With HSE, we obtain for HfSnS2 [R-3m] a calculated band gap Eg of 0.00 eV.

With r²SCAN, we obtain for Fe4 Ga1 Ge1 Mn2 [Amm2, orthorhombic] a calculated band gap Eg of 0.00 eV.

With HISS, we obtain for a (110)-oriented surface of Ga4 Ir3 Pt1 [P4/mmm, tetragonal] (4.1 Å thick film) a calculated band gap Eg of 0.00 eV.

With r²SCAN+rVV10, we obtain for Mn1 Mo1 Sc2 [P4mm, tetragonal] a calculated band gap Eg of 0.00 eV.

Calculations on a (100)-oriented surface of Fr1 K2 Nb1 O4 [I-42m, tetragonal] (16.2 Å thick film) with HISS yield a calculated band gap Eg of 5.01 eV.

With HSE12+SOC, we obtain for a (110)-oriented surface of Ge4 Ir1 Rh1 [I41/amd, tetragonal] (4.2 Å thick film) a calculated band gap Eg of 0.00 eV.

With HISS, we obtain for the (11-20) surface of CaNiSi2 [P63/mmc] (3.8 Å film) a calculated band gap Eg of 0.00 eV.

With r²SCAN, we obtain for Ba2 Cu1 Ir1 O6 [I4/m, tetragonal] a calculated band gap Eg of 0.00 eV.

Calculations on Rb1 Sb2 Se4 [P-1, triclinic] with PBEsol+D3 yield a calculated band gap Eg of 1.17 eV.

With HSE, we obtain for Cu1 Se2 Y1 [P3m1, trigonal] a calculated band gap Eg of 2.13 eV.

With r²SCAN, we obtain for Br1 K1 O3 [R3m, rhombohedral] a calculated band gap Eg of 4.06 eV.

With PBE0, we obtain for Au1 Cs5 O2 Te1 [P4/mmm, tetragonal] a calculated band gap Eg of 2.91 eV.